Calculated properties

Within PET-OMAD-S (machine-learned potential), CuSb$_{3}$Ti$_{2}$ in P$\bar{4}$m2 is found to have a bulk modulus of 99 GPa.
Ag3NO3Se in R3c was studied in MACE-MPA-0 (machine-learned potential), where its bulk modulus equals 38 GPa.
Within r2SCAN meta-GGA, CoPtSi2 in Pmc21 is found to have a bulk modulus of 202 GPa.
Within DFT (PBEsol), Al$_{3}$Co$_{2}$W$_{3}$ in P$\bar{6}$2m is found to have a bulk modulus of 210 GPa.
Within PET-OMAD-S (machine-learned potential), Al$_{4}$AsGa$_{2}$P$_{5}$ in P3m1 is found to have a bulk modulus of 78 GPa.
CdI$_{2}$O$_{2}$Sr$_{2}$ in C2/m was studied in r2SCAN meta-GGA, where its bulk modulus equals 34 GPa.
Within PET-MAD-S 1.6 (machine-learned potential), C$_{4}$MoV$_{3}$ in I4/mmm is found to have a bulk modulus of 246 GPa.
Within MACE-MPA-0 (machine-learned potential), AgAl$_{2}$Co$_{4}$Ni in Cmmm is found to have a bulk modulus of 151 GPa.